Calculated properties

* amorphous Ga-Zn-O with Ga:Zn = 5:1, Ga atom (neighbours O at 1.81, 1.82, 1.87 and 1.88 Å; nearest metal Ga at 3.10 Å; 4.89 Å from the defect) at an O vacancy holding one H (charge 0; as H on metal; the missing O was bonded to 2 Ga and 2 Zn; nearest metals Zn at 1.8 Å, Ga at 1.9 Å, Ga at 2.0 Å, Zn at 2.2 Å and Ga at 3.3 Å): LAK on r²SCAN geometries (remark: not checked against measurements; a learned potential made the glass; it may ionize in a larger cell; the isotropic part lacks core polarization; this form is never the stable one in HSE06) isotropic ⁶⁹Ga hyperfine coupling 158 MHz, principal ⁶⁹Ga hyperfine value (smallest in size) 154 MHz, principal ⁶⁹Ga hyperfine value (middle in size) 154 MHz, principal ⁶⁹Ga hyperfine value (largest in size) 167 MHz
* BN (F$\bar{4}$3m), beryllium on the boron site complexed with beryllium on the boron site, in its lowest form at each charge: HSE06 (remark: the spin is unsure; not checked against measurements) lowest principal value of the elastic dipole (positive if it expands the crystal) (charge 0) 3.7 eV, middle principal value of the elastic dipole (positive if it expands the crystal) (charge 0) 18.2 eV, highest principal value of the elastic dipole (positive if it expands the crystal) (charge 0) 18.8 eV
* aqueous cleavage of the Si-O bond of SiF3-OSO2OH (a cluster model of SiO2 in sulfuric acid) by HF with H3O⁺, 3 further explicit waters, etchant at 1 mol/L, its parts already together, associative path: r²SCAN-D4/SMD//B3LYP-D4 (remark: this method missed its lab check) Gibbs energy of the intermediate relative to the separated reactants (adduct, 25 °C) -30.9 kJ/mol
* amorphous form of In$_2$O$_3$, In atom (neighbours O at 2.14, 2.17, 2.18, 2.25 and 2.28 Å; H at 1.85 Å; nearest metal In at 3.21 Å; 1.85 Å from the defect) at interstitial H (charge -1; as H on metal; nearest metals In at 1.9 Å, In at 2.8 Å, In at 2.8 Å, In at 3.1 Å and In at 3.5 Å): LAK on r²SCAN geometries (remark: such values missed their lab check, which had only other elements; a learned potential made the glass; usually not the lowest form at this charge; the sign means little, as η is near 1) quadrupole coupling C_Q of ¹¹⁵In 84 MHz, field-gradient asymmetry η 0.91
* Cd substituting for Al at the Σ9 (221)[1-10] symmetric tilt grain boundary in fcc Al, one Cd atom per 0.48 nm² of boundary, pulled along its normal at 0 K with the lateral lattice held, 80-site bicrystal 5.6 Å across at its narrowest with boundaries 14 Å apart, strain counted from the clean bicrystal's length, tension positive: PBEsol normal stress (at 0% strain) -0.2 GPa, normal stress (at 3% strain) 2.8 GPa, normal stress (at 6% strain) 4.8 GPa, normal stress (at 9% strain) 6.4 GPa, normal stress (at 12% strain) 6.8 GPa, normal stress (at 15% strain) 7.5 GPa
* AlN(10$\bar{1}$0) with NH$_2$ and H coadsorbed one per site on all first-layer Al and N atoms respectively, band of the wag of NH2 bonded to Al (mixed with the rock of NH2 bonded to Al; the higher in wavenumber of 2 such; one mode per cell) at the reacting site before the step N-H* + N-Hf(NH2)3* → (N)2Hf(NH2)2* + NH3 (earlier: HfCl4 binds at N-H and loses Cl as HCl, then NH3 replaces the grafted group's Cl with NH2, releasing HCl (three times)), 0.9 nm² cell: rev-vdW-DF2 (remark: not checked against measurements) infrared intensity (per cell, field normal to the surface) 3.7 km/mol
* a single Ni adatom at a close-packed step of Pt(100): transition-state theory on PBEsol with r²SCAN+rVV10's prefactor (remark: the same calculation in r2SCAN+rVV10 missed its lab check on barriers) rate per path of hopping on the terrace (25 °C) 9.3e-06 s⁻¹, rate per path of hopping on the terrace (100 °C) 0.033 s⁻¹, rate per path of hopping on the terrace (250 °C) 360 s⁻¹, rate per path of hopping on the terrace (400 °C) 63000 s⁻¹
* ordered Ga$_{0.5}$Al$_{0.5}$Sb (P$\bar{4}$m2), germanium on the antimony site, an ordered alloy: HSE06 + a hydrogenic model with r²SCAN's band mass (remark: spin-orbit coupling matters here, and is left out; not checked against measurements) transition level above valence band (0/-1) 0.02 eV, transition level below conduction band (0/-1) 1.07 eV
* hexagonal La$_2$O$_3$ (P$\bar{3}$m1), copper on the lanthanum site, charge +2, spin 1, about C1 symmetry, nucleus: O with 3 La at 2.28 to 2.36 Å, 3.23 Å from the atom with the most spin: r²SCAN on HSE06 geometries (remark: a lower, rearranged state exists) quadrupole coupling eQVzz/h of ¹⁷O -2.30 MHz, net spin on the atom (in its Voronoi cell) 0.091 electrons
* O-adsorbed Ir(100) (θ = 13.6 O/nm², initially adsorbate-free surface), 1.18 nm² cell: RPBE//r²SCAN+rVV10 (remark: r2SCAN+rVV10 missed its lab check on level shifts) work function 7.08 eV, change in work function from the unmodified surface 1.68 eV
* amorphous In-Ga-O with In:Ga = 1:2, O atom (bonded to 3 In and 1 Ga; 3.20 Å from the defect) at interstitial H (charge +1; as a hydroxyl; nearest metals In at 2.5 Å, In at 2.5 Å, In at 2.7 Å, Ga at 2.7 Å and Ga at 2.7 Å): LAK on r²SCAN geometries (remark: such values missed their lab check; a learned potential made the glass) quadrupole coupling C_Q of ¹⁷O -1.71 MHz
* Be-doped antipolar orthorhombic Pbca HfO$_2$ with 3.12% Be on the cation sites and 1.56% charge-compensating O vacancies on the O sites, clamped to the polar phase's (001) plane at -2% biaxial strain, in its own lowest orientation, one quasi-random Hf31BeO63 cell: HSE06 on r²SCAN+rVV10 geometries (remark: not checked against measurements) calculated band gap (counting any defect levels) 5.3 eV
* amorphous Ga-Zn-O with Ga:Zn = 1:5, Ga atom (neighbours O at 1.83, 1.85 and 1.90 Å; H at 1.65 Å; nearest metal Ga at 3.09 Å; 1.65 Å from the defect) at an O vacancy holding one H (charge +1; as H on metal; the missing O was bonded to 1 Ga and 2 Zn; nearest metals Ga at 1.8 Å, Zn at 1.9 Å, Zn at 2.4 Å, Zn at 3.3 Å and Zn at 3.6 Å): LAK ΔSCF on r²SCAN geometries (remark: not checked against measurements; a learned potential made the glass; without the cell's charged background, about 0.2 eV higher per unit of positive charge) core-level Ga 2p binding-energy shift (relative to its element's mean in the defect-free film) 0.44 eV
* Mo (Im$\bar{3}$m), (100) cleavage with Te replacing Mo atoms at the fracture plane, 2.52 Te per nm² or 1 per 4 primitive cells of the plane, neutral cell, cut between atomic planes 1.58 Å apart: r2SCAN (remark: this method missed its lab check; r2SCAN probably overstates the clean faces' magnetism) change in the relaxed work of separation per Te atom (its segregation energy from the crystal to the new surface, negative if it embrittles) -3.62 eV, relative change in the relaxed work of separation (from the pure crystal's) -21.5 %
* amorphous 3:2:1 indium-gallium-zinc oxide, O atom (bonded to 2 In, 1 Ga and 1 Zn; 3.06 Å from the defect) at an O vacancy holding one H (charge -1; as H on metal; the missing O was bonded to 2 In and 2 Ga; nearest metals Ga at 1.6 Å, Ga at 1.7 Å, In at 2.5 Å, In at 2.9 Å and In at 3.5 Å): r2SCAN (remark: not checked against measurements; a learned potential made the glass; metals trap two of the electrons, and in HSE06 such forms are almost never as stable as charge +1; includes a lasting rearrangement of the glass; without the cell's charged background, about 0.2 eV higher per unit of positive charge; with the core hole its sign may differ) initial-state O 1s binding-energy shift (relative to its element's mean in the defect-free film) 0.35 eV, initial-state O 1s binding-energy shift (relative to the same atom without the defect) 0.35 eV
* slab of GaN(0001) passivated with NH$_2$ on ¾ of its uppermost Ga atoms and NH$_3$ on the remaining ¼, at an added HCl coverage of 5.7 per nm², reaction HCl(g) → HCl(surface, split or whole), 1.05 nm² cell: rev-vdW-DF2//r²SCAN+rVV10 (remark: not checked against measurements; a rebuilt layer, which a real surface needn't reach; the polar slab has an unscreened field) mean reaction energy (from zero up to this coverage) -1.50 eV, mean reaction energy (from 3.8 per nm² up to this coverage) -1.67 eV
* hydroxylated monoclinic HfO2(-111), with 2.3 terminal OH and 2.3 bridging OH per nm², reaction O-ZnEt* + H2O → O-Zn(OH)* + C2H6 (co-reactant's ligand exchange; following O-H* + ZnEt2 → O-ZnEt* + C2H6; the grafted Zn is bonded to one O and one OH of the surface), 1.31 nm² cell: HSE06-D3(BJ)//r²SCAN+rVV10 (remark: r2SCAN+rVV10 missed its lab check on barriers; a higher saddle may lie on the way) activation barrier (from the adsorbed state) 1.06 eV, transition-state energy (relative to the separated reactants) -0.23 eV, reverse barrier (from the adsorbed products) 1.28 eV
* Pr-substituted polar orthorhombic Hf$_{0.5}$Zr$_{0.5}$O$_2$ with Pr on 6.25% of cation sites and 1.56% of the O sites vacant to compensate it, stress-free, one quasi-random Hf15Zr15Pr2O63 cell, single domain, axis 1 the long one and 3 along the polarization as counted from fluorite: r2SCAN (remark: not checked against measurements) elastic constant C44 85 GPa, elastic constant C55 75 GPa, elastic constant C66 110 GPa
* gaseous GaCpMe, name: (cyclopentadienyl)(methyl)gallium: G0W0@ωB97X-D3(BJ)//ωB97X-D3(BJ) (remark: not checked against measurements) binding energy of occupied level 1 (counted from the highest, with levels of like energy grouped) 6.9 eV, binding energy of occupied level 2 (counted from the highest, with levels of like energy grouped) 8.4 eV, binding energy of occupied level 3 (counted from the highest, with levels of like energy grouped) 8.7 eV, binding energy of occupied level 4 (counted from the highest, with levels of like energy grouped) 10.7 eV, binding energy of occupied level 5 (counted from the highest, with levels of like energy grouped) 11.5 eV, binding energy of occupied level 6 (counted from the highest, with levels of like energy grouped) 13.0 eV
* CH2 adsorbed on Al-terminated NiAl(100): RPBE//rev-vdW-DF2 (remark: the same calculation in rev-vdW-DF2 missed its lab check) formation energy (against CH4(g) and H2(g)) 0.40 eV
* α-cristobalite SiO2(101) with 4.9 single silanols per nm², etch step (*CH2)Si(CH3)3 + H2O(g) → *CH3 + Si(CH3)3(OH)(g) (H2O breaking the last Si-C back bond), 1.63 nm² cell: r²SCAN+rVV10 Si-O distance at the transition state (a bond that the reaction forms) 2.52 Å, C-H distance at the transition state (a bond that the reaction forms) 1.18 Å, O-H distance at the transition state (a bond that the reaction breaks) 1.62 Å, Si-C distance at the transition state (a bond that the reaction breaks) 2.33 Å, lower bound on the transition state's imaginary frequency 223 cm-1
* ordered In$_{0.5}$Ga$_{0.5}$As, As primary knock-on atom (PKA), CuAu-ordered zinc blende structure, bonded to 2 Ga and 2 In, 144-atom cell at 0 K, kicked along [1 -0.47 -0.69], 56° from pointing at a bonded neighbour, on a line that passes 1.2 Å from the In atom 4.8 Å ahead, one trajectory after a recoil of 13.1 eV: HSE06 on r²SCAN geometries (remark: not checked against measurements) energy stored in the relaxed damage 6.43 eV
* amorphous Ga-Zn-O with Ga:Zn = 2:1, O atom (bonded to 2 Ga and 1 Zn; 2.34 Å from the defect) at an O vacancy (charge +2; the missing O was bonded to 3 Ga; nearest metals Ga at 2.1 Å, Ga at 2.1 Å, Ga at 2.6 Å, Ga at 2.8 Å and Zn at 2.9 Å): LAK on r²SCAN geometries (remark: such values missed their lab check; a learned potential made the glass) quadrupole coupling C_Q of ¹⁷O 5.29 MHz
* reaction of H$_3$PO$_4$ with Ge(OH)F$_2$–OSiH$_3$ (model compound for oxidized SiGe) that cleaves the Ge–O linkage in aqueous solution, 3 further explicit waters, etchant at 1 mol/L, associative path: r²SCAN-D4/SMD//B3LYP-D4 (remark: this method missed its lab check; in ωB97M-V/SMD it lies below a neighboring minimum, so is no barrier from that side) Gibbs energy of the third transition state relative to the separated reactants (H transfer, 25 °C) -27.8 kJ/mol, Gibbs energy of the fourth transition state relative to the separated reactants (H transfer, 25 °C) -14.1 kJ/mol